V3CN2 (R32), using the Nb3CN2 cell parameters; DFT (r2SCAN); calculated band gap 0.00 eV
AgCu2Al (P3m1); TPSS; calculated band gap 0.00 eV
CsO (Immm); DFT-PBE; mean electron effective mass 0.59 m_e
GaC (P63/mmc); DFT-PBE (remark: doubtful); mean distance to the nearest neighbour 2.000 Å; lattice constant a 3.464 Å; lattice constant c 4.915 Å
geikielite (MgTiO3), +2% equibiaxial strain in (0001); DFT-PBE (remark: doubtful); mean electron effective mass 3.46 m_e
Li2TlAl (Fm-3m); vdW-DF2 (remark: without LO-TO splitting); highest zone-center phonon frequency 265 cm-1
TaP (P-6m2); PW91; volume 16.0 Å³/atom
NbSb2 (C2/m), -2.4% equibiaxial strain in (010); PET-OMAD-S (machine-learned potential); energy relative to the unstrained cell 16.22 meV/atom; mean in-plane stress, positive in tension -4.998 GPa
CoGe (Pm-3m); SevenNet-0 (machine-learned potential); bulk modulus 184 GPa
PtSi (P213); PET-OMAD-S (machine-learned potential) (remark: without LO-TO splitting); highest zone-center phonon frequency 319 cm-1
GePbCSn (R3m); LAK (remark: doubtful: it includes the strain energy of another functional's geometry); formation energy 0.82 eV/atom
ω-Ti, (10-10)-plane biaxial strain: +3%, cell clamped out of plane; MEAM (force field); energy relative to the unstrained cell 21.20 meV/atom; mean in-plane stress, positive in tension 6.331 GPa
CdZnO2 (P3m1), -0.5% biaxial strain in the (0001) plane; DFT (r2SCAN); strain normal to the (0001) plane 0.493 %
WMoTe4, sheet; revTPSS; hole mass (harmonic mean over directions) 0.551 m_e
anti-Ruddlesden-Popper Sr4Sb2O, +4.5% shear, axes [100] and [001]; DFT-PBEsol; lowest optical phonon at the zone centre (negative if imaginary) -40.80 cm⁻¹
CdI2-type HfS2, uniaxially strained by +1% along [1-100]; MACE-MPA-0+D3(BJ) (machine-learned potential); energy relative to the unstrained cell 0.952 meV/atom; uniaxial stress, positive in tension 1.412 GPa